First-principles data

We ran r2SCAN meta-GGA on an In atom (bonded to 6 O; 3.57 Å from the defect) at interstitial H (charge -1; as H on metal; nearest metals Zn at 1.6 Å, Ga at 2.0 Å, Zn at 2.2 Å, Zn at 2.8 Å and Ga at 2.9 Å) in amorphous InGaZnO4 quenched at 3 K/ps (remark: not checked against measurements; a learned potential made the glass; usually not the lowest form at this charge; without the cell's charged background, about 0.2 eV higher per unit of positive charge; with the core hole its sign may differ) and found that its initial-state In 1s binding-energy shift (relative to its element's mean in the defect-free film) is -0.10 eV and its initial-state In 1s binding-energy shift (relative to the same atom without the defect) is 0.19 eV.